First-principles data

one-shot HSE06 on r2SCAN+rVV10 orbitals and geometries gives a freestanding (101)-oriented tetragonal HfO<sub>2</sub> (P42/nmc) thin film with a thickness of 2 cation layers (bare slab, lateral cell dimensions optimized, areas based on the original cut, indices in the 3.6 × 3.6 × 5.2 Å basis) (remark: not checked against measurements) an energy of the crystal that it was cut from relative to the bulk monoclinic (P21/c) phase of 155.5 meV per cation.
one-shot HSE06 on r2SCAN+rVV10 orbitals and geometries predicts that a freestanding (001)-oriented Hf<sub>0.5</sub>Zr<sub>0.5</sub>O<sub>2</sub> thin film 5 cation layers thick, cut from the ferroelectric orthorhombic Pca2_1 phase (bulk P ∥ c, alternating Hf/Zr planes, unpassivated, faces labeled by P as cut) (remark: not checked against measurements) has an energy of the crystal that it was cut from relative to the bulk monoclinic (P21/c) phase of 66.7 meV per cation.
LDA on r2SCAN+rVV10 geometries gives a freestanding (112)-oriented tetragonal ZrO<sub>2</sub> (P42/nmc) thin film with a thickness of 8 cation layers (indexed in a 3.6 × 3.6 × 5.2 Å basis, double-sided H<sub>2</sub>O adsorption, 4 per side per 37 Å² cell) (remark: not checked against measurements) an energy of the crystal that it was cut from relative to the bulk monoclinic (P21/c) phase of 54.7 meV per cation.